Calculated properties

r2SCAN+rVV10 run on P42/nmc-phase ZrO₂ whose cation sites are 3.12% Be and whose O sites are 1.56% vacant, the vacancies compensating the dopant, εxx = εyy = +2% referred to the polar phase's (111) plane, this phase's own lowest-energy orientation, one SQS realization, Zr₃₁BeO₆₃ (remark: the tetragonal cell is distorted, and is tetragonal only on average) finished: cell volume normalised by the number of cation sites = 34.11 Å³, mean in-plane stress (tensile positive) = 3.0 GPa
r2SCAN+rVV10 run on polar orthorhombic Hf₀.₅Zr₀.₅O₂ (space group 29) with cation-site Zn at 3.12% and compensating O vacancies on 1.56% of the O sublattice, zero external stress, random alloy modelled by one Zr₁₆Hf₁₅ZnO₆₃ SQS finished: cell volume normalised by the number of cation sites = 33.52 Å³, d_polar, anion average, referenced to fluorite sites = 0.272 Å
r2SCAN+rVV10 run on polar orthorhombic (Pca21) Hf0.5Zr0.5O2 with Al on 6.25% of the cation sites and Ta on 6.25% of the cation sites, stress-free, one quasi-random Hf14Zr14Al2Ta2O64 cell, uniform polarization reversal through the tetragonal structure (remark: the tetragonal structure is distorted) finished: volume per cation at the transition state = 33.48 Å³, computed band gap (at the transition state) = 4.29 eV
r2SCAN+rVV10 run on wurtzite AlN with Lu on 16.7% of the cation sites, (0001) film at -3% biaxial strain, one quasi-random Al40Lu8N48 cell, uniform polarization reversal through the layered hexagonal structure finished: volume per cation at the transition state = 20.62 Å³, c/a ratio in the transition-state geometry = 1.582, computed band gap (at the transition state) = 3.26 eV
r2SCAN+rVV10 run on wurtzite AlN with 25% Yb on the cation sublattice, stress-free, single Al₃₆Yb₁₂N₄₈ special quasirandom structure, collective polarization reversal through the hexagonal-BN-like intermediate (remark: 4f levels left out) finished: volume per cation at the transition state = 22.55 Å³, c/a ratio in the transition-state geometry = 1.282, computed band gap (at the transition state) = 2.27 eV
r2SCAN+rVV10 run on tetragonal (P42/nmc) HfO2 with Si on 6.25% of the cation sites, clamped to the polar phase's (111) plane at -2% biaxial strain, in its own lowest orientation, one quasi-random Hf30Si2O64 cell (remark: the tetragonal cell is distorted, and is tetragonal only on average) finished: cell volume normalised by the number of cation sites = 33.13 Å³, mean in-plane stress (tensile positive) = 0.3 GPa
r2SCAN+rVV10 run on AlN with 50% cation-site Sc doping in the layered-hexagonal (h-BN-type) phase, layers held planar, -2% biaxial strain relative to the wurtzite phase's (0001) plane, one Al₂₄Sc₂₄N₄₈ SQS cell finished: cell volume normalised by the number of cation sites = 21.61 Å³, lattice constant ratio (c/a) = 1.368, mean in-plane stress (tensile positive) = -26.6 GPa
r2SCAN+rVV10 run on wurtzite AlN with Mg on 4.17% of the cation sites and O on 4.17% of the anion sites, stress-free, single Al₄₆Mg₂N₄₆O₂ special quasirandom structure, collective polarization reversal through the hexagonal-BN-like intermediate finished: volume per cation at the transition state = 19.71 Å³, c/a ratio in the transition-state geometry = 1.303, computed band gap (at the transition state) = 3.82 eV
r2SCAN+rVV10 run on wurtzite GaN with 16.7% La on the cation sublattice, (0001) film, εxx = εyy = -1%, single SQS cell (Ga₄₀La₈N₄₈), lowest unconstrained switching pathway found, 48 f.u. switched finished: volume per cation at the transition state = 25.64 Å³, c/a ratio in the transition-state geometry = 1.678, computed band gap (at the transition state) = 1.60 eV
r2SCAN+rVV10 run on tetragonal (P42/nmc) HfO2 with Ca on 3.12% of the cation sites and compensating vacancies on 1.56% of the O sites, clamped to the polar phase's (111) plane at +1% biaxial strain, in its own lowest orientation, one quasi-random Hf31CaO63 cell (remark: the tetragonal cell is distorted, and is tetragonal only on average) finished: cell volume normalised by the number of cation sites = 33.29 Å³, mean in-plane stress (tensile positive) = 0.0 GPa
r2SCAN+rVV10 run on polar orthorhombic (Pca21) HfO2 with Dy on 12.5% of the cation sites and compensating vacancies on 3.12% of the O sites, stress-free, one quasi-random Hf28Dy4O62 cell, uniform polarization reversal through the tetragonal structure (remark: 4f levels left out) finished: volume per cation at the transition state = 33.78 Å³, computed band gap (at the transition state) = 4.48 eV
r2SCAN+rVV10 run on AlN with 16.7% cation-site In doping in the layered-hexagonal (h-BN-type) phase, layers held planar, +2% biaxial strain relative to the wurtzite phase's (0001) plane, one Al₄₀In₈N₄₈ SQS cell finished: cell volume normalised by the number of cation sites = 20.49 Å³, lattice constant ratio (c/a) = 1.397, mean in-plane stress (tensile positive) = -17.7 GPa
r2SCAN+rVV10 run on polar orthorhombic ZrO₂ (space group 29) with cation-site B at 12.5% and compensating O vacancies on 3.12% of the O sublattice, fully relaxed, one Zr₂₈B₄O₆₂ SQS, lowest unconstrained polarization switching pathway found for 32 f.u. (remark: the polar phase is strongly distorted; the saddle is unconfirmed) finished: volume per cation at the transition state = 33.46 Å³, computed band gap (at the transition state) = 4.18 eV
r2SCAN+rVV10 run on wurtzite Al₀.₆₇Sc₀.₃₃N with 8.33% B on the cation sublattice, (0001) film, equibiaxial strain 0%, one SQS realization, cell contents Al₂₈Sc₁₆B₄N₄₈ finished: cell volume normalised by the number of cation sites = 22.43 Å³, lattice constant ratio (c/a) = 1.516, average internal parameter u = 0.4027, mean in-plane stress (tensile positive) = 0.0 GPa
r2SCAN+rVV10 run on nonstoichiometric wurtzite-type ZnO in which 2.08% of the oxygen positions are left empty and uncompensated, Zn₄₈O₄₇ cell at zero stress, most favorable ferroelectric switching path found without constraints in 48 formula units finished: volume per cation at the transition state = 23.66 Å³, c/a ratio in the transition-state geometry = 1.606, computed band gap (at the transition state) = 1.66 eV
r2SCAN+rVV10 run on wurtzite GaN with 16.7% Ca and 16.7% Ti on the cation sublattice, zero external stress, random alloy modelled by one Ga₃₂Ca₈Ti₈N₄₈ SQS finished: cell volume normalised by the number of cation sites = 24.72 Å³, lattice constant ratio (c/a) = 1.589, average internal parameter u = 0.3836